We ran r2SCAN on monoclinic NaAsS2 (#14) and found that its DOS effective mass of electrons m_de is 0.86 m_e, its density of states effective mass of holes m_dh is 1.60 m_e, its minimum interband spacing to the next-higher band over near-edge electron states is 1.48 eV, its m*_e along the lightest axis is 0.28 m_e, its largest principal value of the conduction-band effective mass tensor is 2.52 m_e and its splitting between the spin-up and spin-down conduction band minima is 0.00 eV.